CaLa3Zn2 (P4/mmm)
functional: r2SCAN meta-GGA
net magnetic moment: 0.04 μB/atom

hexagonal Fe₃ZrB₂ (P6/mmm, no. 191)
functional: r2SCAN meta-GGA
net magnetic moment: 0.00 μB/atom

cubic U₂KO₆ (F4̄3m, no. 216)
functional: r2SCAN+U
net magnetic moment: 0.11 μB/atom

CsCuUS4 (P21/m)
functional: r2SCAN+rVV10
net magnetic moment: 0.17 μB/atom

monoclinic C₂H₈MnN₁₀ (P2₁, no. 4)
functional: r2SCAN+rVV10
net magnetic moment: 0.00 μB/atom

rhombohedral IrCu₂Ba₂O₆ (R3̄m, no. 166)
functional: r2SCAN meta-GGA
net magnetic moment: 0.00 μB/atom

hexagonal In₉Fe₂Ca (P6/mmm, no. 191)
functional: r2SCAN meta-GGA
net magnetic moment: 0.00 μB/atom

triclinic Zn₇Au₄Mn (P1̄, no. 2)
functional: r2SCAN meta-GGA
net magnetic moment: 0.00 μB/atom

orthorhombic ordered BaFe₂As₀.₅P₁.₅ (Amm2, no. 38)
functional: r2SCAN meta-GGA
net magnetic moment: 0.00 μB/atom

orthorhombic Ru₅CoV₆ (Immm, no. 71)
functional: r2SCAN meta-GGA
net magnetic moment: 0.49 μB/atom

AgNpBr5 (C2/c)
functional: r2SCAN+rVV10
net magnetic moment: 0.00 μB/atom

orthorhombic RhCo₃ (Pmm2, no. 25)
functional: r2SCAN meta-GGA
net magnetic moment: 1.65 μB/atom

tetragonal Al₂RhNi₈Nb (P4/mmm, no. 123)
functional: r2SCAN meta-GGA
net magnetic moment: 0.14 μB/atom

orthorhombic AlNi₆Ti₅ (Immm, no. 71)
functional: r2SCAN meta-GGA
net magnetic moment: 0.00 μB/atom

monoclinic RbNa₂C₂O₆ (C2/m, no. 12)
functional: r2SCAN meta-GGA
net magnetic moment: 0.09 μB/atom

monoclinic IrK₂Rb₃O₆ (C2/m, no. 12)
functional: r2SCAN meta-GGA
net magnetic moment: 0.17 μB/atom

PaTl2Po3 (C2/m)
functional: r2SCAN+rVV10
net magnetic moment: 0.17 μB/atom

TaNb2VTe8 (R3m)
functional: r2SCAN+rVV10
net magnetic moment: 0.29 μB/atom

trigonal U₂PaK₃O₉ (P3̄m1, no. 164)
functional: r2SCAN meta-GGA
net magnetic moment: 0.00 μB/atom

Ca3AuSb (P21/m)
functional: r2SCAN+rVV10
net magnetic moment: 0.07 μB/atom

Cs2NaNiBr6 (P-3m1)
functional: r2SCAN+U+rVV10
net magnetic moment: 0.10 μB/atom

orthorhombic NpO₅C (Imm2, no. 44)
functional: r2SCAN+rVV10
net magnetic moment: 0.00 μB/atom

tetragonal IrCuBa₂O₆ (I4/mmm, no. 139)
functional: r2SCAN+U
net magnetic moment: 0.00 μB/atom

monoclinic Co₂RbF₆ (C2/m, no. 12)
functional: r2SCAN+U
net magnetic moment: 0.00 μB/atom